Formula, Symmetry, Case, Method, Remark, Result
ordered Sn0.75Ge0.25, "I-42d, No. 122", temperature: 300, Boltzmann equation in r²SCAN, -, "average relative linewidth ⟨Γ/ω⟩ at room temperature from the r2SCAN phonon Boltzmann equation 0.73 %; relative coherence contribution to the lattice thermal conductivity at room temperature (BTE, r2SCAN) 0.96 %"
platinous iodide, "Cmce, No. 64", temperature: 300, Boltzmann equation in r²SCAN+rVV10, -, "average relative linewidth ⟨Γ/ω⟩ at room temperature from the r2SCAN phonon Boltzmann equation 2.01 %; relative coherence contribution to the lattice thermal conductivity at room temperature (BTE, r2SCAN) 8.78 %"
Ag2P2Si, "I-42d, No. 122", temperature: 300, Boltzmann equation in r²SCAN, -, average relative linewidth ⟨Γ/ω⟩ at room temperature from the r2SCAN phonon Boltzmann equation 12.60 %
CdAsP, P41212, temperature: 300, Boltzmann equation in r²SCAN, -, "average relative linewidth ⟨Γ/ω⟩ at room temperature from the r2SCAN phonon Boltzmann equation 1.05 %; relative coherence contribution to the lattice thermal conductivity at room temperature (BTE, r2SCAN) 1.36 %"
vanadium(II) oxide, "P6_3/mmc, No. 194", temperature: 300, Boltzmann equation in r²SCAN, -, "average relative linewidth ⟨Γ/ω⟩ at room temperature from the r2SCAN phonon Boltzmann equation 0.75 %; relative coherence contribution to the lattice thermal conductivity at room temperature (BTE, r2SCAN) 0.22 %"
CaCuPt2O6, Cmmm, temperature: 300, Boltzmann equation in r²SCAN, -, "average relative linewidth ⟨Γ/ω⟩ at room temperature from the r2SCAN phonon Boltzmann equation 0.71 %; relative coherence contribution to the lattice thermal conductivity at room temperature (BTE, r2SCAN) 0.50 %"
rock-salt LiCl, Fm-3m, temperature: 300, Boltzmann equation in r²SCAN, -, average relative linewidth ⟨Γ/ω⟩ at room temperature from the r2SCAN phonon Boltzmann equation 20.20 %
Ag3Ge3P6Sn2, "I-43m, No. 217", temperature: 300, Boltzmann equation in r²SCAN, -, average relative linewidth ⟨Γ/ω⟩ at room temperature from the r2SCAN phonon Boltzmann equation 2.59 %
AgCdCsTe2, "Pnma, No. 62", temperature: 300, Boltzmann equation in r²SCAN+rVV10, -, average relative linewidth ⟨Γ/ω⟩ at room temperature from the r2SCAN phonon Boltzmann equation 8.59 %
lithium chromite, "Pnma, No. 62", "temperature: 300, grain: 20", Boltzmann equation in r²SCAN+rVV10, -, "average relative linewidth ⟨Γ/ω⟩ at room temperature from the r2SCAN phonon Boltzmann equation 1.04 %; relative coherence contribution to the lattice thermal conductivity at room temperature (BTE, r2SCAN) 2.63 %"
CoCrMgS4, "Imma, No. 74", temperature: 300, Boltzmann equation in r²SCAN, -, "average relative linewidth ⟨Γ/ω⟩ at room temperature from the r2SCAN phonon Boltzmann equation 0.46 %; relative coherence contribution to the lattice thermal conductivity at room temperature (BTE, r2SCAN) 1.16 %"
BeO4Sm2, "Pna2_1, No. 33", temperature: 300, Boltzmann equation in r²SCAN, -, "average relative linewidth ⟨Γ/ω⟩ at room temperature from the r2SCAN phonon Boltzmann equation 5.00 %; relative coherence contribution to the lattice thermal conductivity at room temperature (BTE, r2SCAN) 62.00 %"
CaO6PtSn2, "Cmmm, No. 65", temperature: 300, Boltzmann equation in r²SCAN, -, "average relative linewidth ⟨Γ/ω⟩ at room temperature from the r2SCAN phonon Boltzmann equation 1.21 %; relative coherence contribution to the lattice thermal conductivity at room temperature (BTE, r2SCAN) 1.29 %"
Cs4Mg3Br2Cl8, Cmce, temperature: 300, Boltzmann equation in r²SCAN, -, average relative linewidth ⟨Γ/ω⟩ at room temperature from the r2SCAN phonon Boltzmann equation 8.34 %
CeCmO4, "P4/mmm, No. 123", temperature: 300, Boltzmann equation in r²SCAN, -, "average relative linewidth ⟨Γ/ω⟩ at room temperature from the r2SCAN phonon Boltzmann equation 2.27 %; relative coherence contribution to the lattice thermal conductivity at room temperature (BTE, r2SCAN) 4.05 %"
InP3Zn3, "P4_2/nmc, No. 137", temperature: 300, Boltzmann equation in r²SCAN, -, average relative linewidth ⟨Γ/ω⟩ at room temperature from the r2SCAN phonon Boltzmann equation 10.47 %
CrFKO4Zn, "Pna2_1, No. 33", temperature: 300, Boltzmann equation in r²SCAN, -, "average relative linewidth ⟨Γ/ω⟩ at room temperature from the r2SCAN phonon Boltzmann equation 6.03 %; relative coherence contribution to the lattice thermal conductivity at room temperature (BTE, r2SCAN) 61.70 %"
Cs2LiO4Ta, "Cmc2_1, No. 36", temperature: 300, Boltzmann equation in r²SCAN, -, average relative linewidth ⟨Γ/ω⟩ at room temperature from the r2SCAN phonon Boltzmann equation 15.10 %
Bi2O6Zn, "P4_2/mnm, No. 136", "temperature: 300, grain: 50", Boltzmann equation in r²SCAN, -, "average relative linewidth ⟨Γ/ω⟩ at room temperature from the r2SCAN phonon Boltzmann equation 1.83 %; relative coherence contribution to the lattice thermal conductivity at room temperature (BTE, r2SCAN) 4.39 %"
B2K2S5, "Aea2, No. 41", -, Boltzmann equation in r²SCAN, relaxed again to an a axis 6% shorter than its try's, average relative linewidth ⟨Γ/ω⟩ at room temperature from the r2SCAN phonon Boltzmann equation 11.12 %
MnPo, "F-43m, No. 216", temperature: 300, Boltzmann equation in r²SCAN+rVV10, -, "average relative linewidth ⟨Γ/ω⟩ at room temperature from the r2SCAN phonon Boltzmann equation 2.09 %; relative coherence contribution to the lattice thermal conductivity at room temperature (BTE, r2SCAN) 1.27 %"
AlCrN4O2P2, "P-1, No. 2", "temperature: 300, grain: 20", Boltzmann equation in r²SCAN, -, "average relative linewidth ⟨Γ/ω⟩ at room temperature from the r2SCAN phonon Boltzmann equation 0.45 %; relative coherence contribution to the lattice thermal conductivity at room temperature (BTE, r2SCAN) 0.79 %"
Cs2Rb2Mg3Br4Cl6, Cmce, temperature: 300, Boltzmann equation in r²SCAN, -, average relative linewidth ⟨Γ/ω⟩ at room temperature from the r2SCAN phonon Boltzmann equation 9.19 %
Fr2GeO3, C2/m, temperature: 300, Boltzmann equation in r²SCAN, -, average relative linewidth ⟨Γ/ω⟩ at room temperature from the r2SCAN phonon Boltzmann equation 9.05 %